Simulation summary

Ba6Cr3O14 (barium chromium oxide) [P3], lattice parameters set to Ba6Mo3O14 values by r2SCAN -> density of states within about 0.4 eV of the Fermi level 0.384 states/eV per atom, spin polarisation near the Fermi level 89.33 %, largest spin moment on one atom 1.531 μB
intermetallic Cu4NiSn [C2], lattice parameters set to Cu4AuSn values by HSE06 -> computed band gap 0.00 eV
NaLiCoS2 (sodium lithium cobalt sulfide) [Cm] by PBEsol -> net moment 0.00 μB/atom
Mg3MoN4 (magnesium molybdenum nitride) [Pmn21], +1.5% (010) biaxial strain, out-of-plane dimension fixed by HSE06+BSE -> binding energy of the lowest direct exciton 0.859 eV, energy of the lowest bright exciton 3.733 eV, refractive index at 589 nm with excitons 2.432
Sr2VGeO6 [Fm-3m], applied [001]–[110] shear of +2.25% by MVS -> density of states within about 0.2 eV of the Fermi level 0.422 states/eV per atom, spin polarisation near the Fermi level 100 %, largest spin moment on one atom 1.027 μB
Sr5LaN4 (strontium lanthanum nitride) [C2/m], +1% equibiaxial strain in (100) by r2SCAN -> longest distance from Sr to its first shell of neighbours 2.779 Å
CoGe2 (cobalt germanide) [C2/m], +1% equibiaxial strain in (001) by r2SCAN -> lattice constant a 8.400 Å, lattice constant b 3.430 Å, lattice constant c 6.980 Å, density 7.839 g/cm³, mean distance to the nearest neighbour 2.405 Å, shortest distance from Co to its first shell of neighbours 2.371 Å; vs measured: unstrained CoGe2 (face-centered orthorhombic): density 7.5 g/cm³
NbS2 [R-3m], +1.2% biaxial strain in the (0001) plane by LDA -> density of states within about 0.2 eV of the Fermi level 0.614 states/eV per atom, mean Fermi velocity 4.318 10⁵ m/s, energy relative to the unstrained cell 3.173 meV/atom, mean in-plane stress, positive in tension 2.190 GPa
MgCo4In3 [P4/mmm] by HSE06 -> density of states within about 0.2 eV of the Fermi level 0.221 states/eV per atom, shear modulus (Hill average) 88.75 GPa, Young's modulus (Hill average) 220.8 GPa, elastic constant C11 269.7 GPa, elastic constant C12 65.56 GPa, elastic constant C13 96.04 GPa
PtSn4S10 (platinum tin sulfide) [P-3m1] by LDA -> mean electron mass 0.45 m_e
intermetallic Mg2Y3Sn [P-3m1] by HSE06 (remark: doubtful: it includes the strain energy of another functional's geometry) -> energy of formation -0.42 eV/atom
CrH3 (chromium hydride) [Pm-3m] by PBEsol+DMFT -> largest lasting moment of a d shell in the paramagnet 1.752 μB, largest instantaneous moment of a d shell 2.503 μB